the hafnium niobium silicide Hf5NbSi4 (P4/m) was studied in DFT (r2SCAN), where its minimum Si–Si interatomic distance equals 2.42 angstrom, its NN Hf–Si separation equals 2.69 angstrom and its NN Nb–Si separation equals 2.73 angstrom. Within r2SCAN+rVV10, BaLaSb (I4/mmm) is found to have a NN La–Sb separation of 3.43 angstrom and a NN Ba–Sb separation of 3.61 angstrom. the hafnium titanium indium nitride Hf2Ti4In3N3 (C2/c) was studied in DFT (r2SCAN), where its NN Ti–N separation equals 2.11 angstrom, its NN Hf–N separation equals 2.20 angstrom and its NN Hf–In separation equals 3.01 angstrom. Within r2SCAN+rVV10, intermetallic CdBi2 (I4_122) is found to have a NN Cd–Bi separation of 2.96 angstrom. the cerium uranium neptunium sulfide CeU3Np2S6 (C2/m) was studied in DFT (r2SCAN), where its NN U–S separation equals 2.78 angstrom, its NN Np–S separation equals 2.82 angstrom and its NN Ce–S separation equals 2.85 angstrom. the rubidium actinium neptunium selenide Rb3Ac2NpSe6 (C2/m) was studied in r2SCAN+rVV10, where its NN Np–Se separation equals 2.99 angstrom, its NN Ac–Se separation equals 3.11 angstrom and its NN Rb–Se separation equals 3.44 angstrom. intermetallic Zr3Pd (Pm-3n) was studied in DFT (r2SCAN), where its minimum Zr–Zr interatomic distance equals 2.74 angstrom and its NN Zr–Pd separation equals 3.06 angstrom. β-Li3AlF6 was studied in DFT (r2SCAN), where its NN Al–F separation equals 1.79 angstrom and its NN Li–F separation equals 1.82 angstrom. Within DFT (r2SCAN), the scandium copper germanide ScCu2Ge2 (P4/nmm) is found to have a NN Cu–Ge separation of 2.30 angstrom and a NN Sc–Ge separation of 2.90 angstrom. the lithium barium arsenide LiBa2As2 (C2/m) was studied in r2SCAN+rVV10, where its minimum As–As interatomic distance equals 2.50 angstrom, its NN Li–As separation equals 2.52 angstrom and its NN Ba–As separation equals 3.33 angstrom. Within DFT (r2SCAN), the iron cobalt gallium silicide Fe4Co8Ga3Si (R-3m) is found to have a NN Co–Si separation of 2.37 angstrom, a NN Fe–Co separation of 2.40 angstrom and a NN Co–Ga separation of 2.45 angstrom. the calcium neptunium fluoride CaNpF6 (Fm-3m) was studied in DFT (r2SCAN), where its NN Np–F separation equals 2.17 angstrom and its NN Ca–F separation equals 2.25 angstrom. the zirconium arsenide Zr7As4 (C2/m) was studied in DFT (r2SCAN), where its NN Zr–As separation equals 2.67 angstrom. Within DFT (r2SCAN), intermetallic SrAu2InAl (P4/nmm) is found to have a NN Au–Al separation of 2.52 angstrom, a NN Au–In separation of 2.86 angstrom and a NN Sr–Au separation of 3.43 angstrom. the cesium potassium tin fluoride Cs2KSnF8 (P2/m) was studied in DFT (r2SCAN), where its minimum F–F interatomic distance equals 1.96 angstrom, its NN Sn–F separation equals 1.96 angstrom, its NN K–F separation equals 2.69 angstrom and its NN Cs–F separation equals 2.88 angstrom. Within DFT (r2SCAN), the lanthanum indium germanide La6In5Ge (Cmmm) is found to have a NN La–Ge separation of 3.31 angstrom and a NN La–In separation of 3.34 angstrom.